DFT results

Q: What does HSE12 give for Co₄HfGa₃ (space group Im-3m)?
A: The calculated band gap is 0.0 eV.

Q: What does vdW-DF3-opt1 give for Y₂FeZnC (space group P4/mmm) (uniaxial strain ∥ [110]: +3.6%, transverse dimensions constant)?
A: The calculated band gap is 0.0 eV.

Q: What does SOGGA give for Cu₂Al₂SeS₃ (space group C2)?
A: The calculated band gap is 1.5 eV.

Q: What does r2SCAN give for KAuSe₂O₈ (space group P-1) (constrained to the RbAuSe₂O₈ lattice)?
A: The calculated band gap is 2.3 eV.

Task: estimate the PBEsol result for InAl₂B₂As₅ (space group Imm2).
Answer: calculated band gap 0.0 eV

Task: estimate the r²SCANh+SOC result for orthorhombic cesium lead bromide (space group Pnma) (ε_[100] = +1.2%, uniaxial).
Answer: calculated band gap 3.3 eV

Q: What does mTASK give for SnZrSi2O7 (space group C2) (on the lattice of SnZrGe2O7)?
A: The calculated band gap is 4.5 eV.

Q: What does LDA give for Mg2GaSi (space group Amm2)?
A: The calculated band gap is 0.0 eV.

Q: What does HSE06 give for Al₄N₃Sb (space group P3m1) (at 3 GPa)?
A: The calculated band gap is 0.0 eV.

Q: What does r2SCAN give for In₄PAsSb₂ (space group I-4)?
A: The calculated band gap is 0.2 eV.

Task: estimate the r²SCAN+SOC result for Hf₃TiP₄ (space group P3m1) (at 2.5 GPa).
Answer: calculated band gap 0.0 eV

Q: What does r2SCAN give for SiSn (space group R-3m) (+1% uniaxial strain along [0001], other dimensions held)?
A: The calculated band gap is 0.0 eV.

Task: estimate the RS-DDH result for Ba2LuTaO6 (space group Fm-3m).
Answer: calculated band gap 5.7 eV

Task: estimate the MS0 result for Y₈Ru₂CoNi (space group P422).
Answer: calculated band gap 0.0 eV

Task: estimate the evGW@r²SCAN result for Li3BrICl (space group Cc) (-0.75% biaxial strain in the (100) plane).
Answer: calculated band gap 7.6 eV

Task: estimate the HSE06 result for Hg₂ZnSSe₂ (space group Imm2).
Answer: calculated band gap 0.6 eV

Task: estimate the rev-vdW-DF2 result for TaTiZnGa (space group I-4m2) (constrained to the ZrTiZnGa lattice).
Answer: calculated band gap 0.0 eV

Q: What does DD-r²SCANH give for Cs₂GaCl₅ (space group I4mm) (constrained to the Cs₂InCl₅ lattice)?
A: The calculated band gap is 7.3 eV.

Task: estimate the LDA result for NiLi7 (space group Fm-3m).
Answer: calculated band gap 0.0 eV

Task: estimate the MN15-L result for InGa₂N₂As (space group P3m1) ((10-10) in-plane biaxial strain of +3.6%).
Answer: calculated band gap 0.0 eV

Task: estimate the PBEsol result for YAl₂ScO₆ (space group P1).
Answer: calculated band gap 3.8 eV

Q: What does HSE06 give for Sr₂SnPbSi (space group Pm) ((010) in-plane biaxial strain of -2.4%)?
A: The calculated band gap is 0.0 eV.

Task: estimate the HSE06 result for GaAl₃Sb₃As (space group Pmm2) ((100) in-plane biaxial strain of +0.75%).
Answer: calculated band gap 1.2 eV

Q: What does r²SCAN-L give for La6N4TeS (space group C2/m)?
A: The calculated band gap is 0.0 eV.